{"compound": "orthorhombic PtSi", "space_group": "Pnma", "system": "Sn substituting for Pt, 1 in 16", "method": "r²SCAN+SOC", "near-Fermi-level density of states (DOS, window half-width ≈ 0.4 eV) [states/eV per atom]": 0.283}
{"compound": "Pt3Te8", "space_group": "R-3", "method": "r²SCAN+SOC", "near-Fermi-level density of states (DOS, window half-width ≈ 0.4 eV) [states/eV per atom]": 0.470}
{"compound": "Zr2Ti2VC5", "space_group": "R-3m", "system": "neutral Ti vacancy, 40-atom cell", "method": "HSE06", "near-Fermi-level density of states (DOS, window half-width ≈ 0.4 eV) [states/eV per atom]": 0.202}
{"compound": "D0c Pt₃Al", "system": "substitutional Au impurity at the Pt site (Au_Pt) (site 1 of 2), site fraction 1/24", "method": "r²SCAN", "near-Fermi-level density of states (DOS, window half-width ≈ 0.4 eV) [states/eV per atom]": 0.466}
{"compound": "D019 MoIr₃", "system": "substitutional La impurity at the Mo site (La_Mo), site fraction 1/6", "method": "r²SCAN", "near-Fermi-level density of states (DOS, window half-width ≈ 0.4 eV) [states/eV per atom]": 0.563}
{"compound": "niobium monoxide", "space_group": "Pm3̄m, cubic", "method": "r²SCAN", "near-Fermi-level density of states (DOS, window half-width ≈ 0.4 eV) [states/eV per atom]": 0.361}
{"compound": "RhPdGa", "space_group": "I4mm, tetragonal", "system": "neutral Pd-on-Ga antisite defect (Pd_Ga), cell size N_atoms = 27", "method": "GGA-PBEsol", "near-Fermi-level density of states (DOS, window half-width ≈ 0.4 eV) [states/eV per atom]": 0.785}
{"compound": "D022 VAl3", "space_group": "I4/mmm", "system": "Au substituting for Al (site 2 of 2), 1 in 27", "method": "GGA-PBEsol", "near-Fermi-level density of states (DOS, window half-width ≈ 0.4 eV) [states/eV per atom]": 0.379}
{"compound": "BaAu₁₁Zn", "space_group": "C2/m, monoclinic", "system": "substitutional In impurity at the Au site (In_Au) (next to 8 Au and 2 Zn), 9.09% In doping", "method": "r²SCAN+SOC", "near-Fermi-level density of states (DOS, window half-width ≈ 0.4 eV) [states/eV per atom]": 0.249}
{"compound": "Nb₂VO₆", "space_group": "P4₂/mnm, tetragonal", "system": "substitutional In impurity at the vanadium site (In_V), site fraction 1/4", "method": "HSE06", "remark": "not the ground state", "near-Fermi-level density of states (DOS, window half-width ≈ 0.4 eV) [states/eV per atom]": 0.126, "spin polarization ratio near the Fermi energy [%]": 41.75, "total spin magnetic moment of the cell [Bohr magnetons]": 9.989, "maximum local spin moment [Bohr magnetons]": 2.286}
{"compound": "B11 TiAu", "space_group": "P4/nmm, tetragonal", "method": "LDA", "near-Fermi-level density of states (DOS, window half-width ≈ 0.4 eV) [states/eV per atom]": 0.581}
{"compound": "Ca₅GaGe₂", "space_group": "I4/mcm, tetragonal", "system": "substitutional In impurity at the Ge site (In_Ge), site fraction 1/8", "method": "HSE06", "near-Fermi-level density of states (DOS, window half-width ≈ 0.4 eV) [states/eV per atom]": 0.505}
{"compound": "Fe₅Si₃", "space_group": "P6₃/mcm, hexagonal", "system": "substitutional Rh impurity at the Si site (Rh_Si), site fraction 1/12", "method": "r²SCAN", "remark": "doubtful: the cells may differ in a second way, such as a distortion that only some of them made, so their differences needn't come from the stated change", "near-Fermi-level density of states (DOS, window half-width ≈ 0.4 eV) [states/eV per atom]": 0.591, "spin polarization ratio near the Fermi energy [%]": -50.45, "total spin magnetic moment of the cell [Bohr magnetons]": 41.95, "maximum local spin moment [Bohr magnetons]": 2.927}
{"compound": "Hf₂Zr₂Co₂In₅", "space_group": "P2/m, monoclinic", "system": "neutral Co-on-In antisite defect (Co_In) (next to 1 Co, 4 Hf, 5 In and 2 Zr), cell size N_atoms = 33", "method": "r²SCAN", "remark": "doubtful: the cells may be in different spin or electronic states, so their differences needn't come from the stated change", "near-Fermi-level density of states (DOS, window half-width ≈ 0.4 eV) [states/eV per atom]": 0.519}
{"compound": "Ti2Nb6GaB7", "space_group": "Fmm2", "system": "middle pair", "method": "r²SCAN+rVV10", "near-Fermi-level density of states (DOS, window half-width ≈ 0.4 eV) [states/eV per atom]": 0.289, "pair interaction energy E_int (negative values indicate attraction) [eV]": -0.260}
{"compound": "TiAu₄", "space_group": "I4/m, tetragonal", "system": "substitutional Hf impurity at the Au site (Hf_Au), 25% Hf doping", "method": "AM05", "near-Fermi-level density of states (DOS, window half-width ≈ 0.4 eV) [states/eV per atom]": 0.768}